First-principles data

HISS predicts that a trivalent germanium center (three Ge-Ge back bonds) plus added fluorine near the (001) Ge/HfO₂ boundary (0.6 Å into the germanium from its lower (001) interface with HfO₂ (interface 2)) (remark: one site in one model; shallow levels aren't counted; a lower structure may be missing; the passivant also bonds to other atoms) has a stable defect charge state q from VBM to CBM of Ge of 0.00 e. HSE06 gives a Ge dangling bond (backed by two Ge and one O) with added OH near the interface of SiO2 on Ge(001) (depth in Ge = 0.6 Å, relative to interface 1) (remark: one site in one model; shallow levels aren't counted; a lower structure may be missing) a stable defect charge state q from VBM to CBM of Ge of 0.00 e. r2SCAN predicts that H interstitial near the Ge(001) interface with GeO₂ (amorphous GeO₂ layer, 3.7 Å away from interface 1, bonded to 1 oxygen atom(s) when the charge is +1 and 1 when it is -1) (remark: one site in one model; shallow levels aren't counted) has a stable defect charge state q from VBM to CBM of Ge of 1 e. HISS predicts that a Ge dangling bond (backed by three Ge) with added H near the interface of Al2O3 on Ge(001) (0.5 Å into the Ge from interface 2, the lower (001) face of Ge against Al2O3) (remark: one site in one model; shallow levels aren't counted; a lower structure may be missing) has a stable defect charge state q from VBM to CBM of Ge of 0.00 e.